First-principles data

Compound & Space group & Case & Functional & Remark & Isotropic ³¹P hyperfine coupling a [MHz] & Axial ³¹P hyperfine coupling b (A∥ = a + 2b) [MHz] \\
\hline
zinc-blende GaP & F-43m & Pt on Ga's site, charge -2, spin 1/2, about Cs symmetry, nucleus: P with 3 Ga at 2.31 to 2.33 Å and 1 Pt at 2.32 Å, 2.32 Å from the atom with the most spin, mean of 2 alike & HSE & the isotropic part lacks core polarization & 31.4 & 12.0 \\
zinc-blende InP & F-43m & N on P's site next to interstitial H, charge 0, spin 1/2, about C3v symmetry, nucleus: P with 4 In at 2.55 Å, 2.55 Å from the atom with the most spin, mean of 3 alike & HSE & the isotropic part lacks core polarization & 114 & 17.5 \\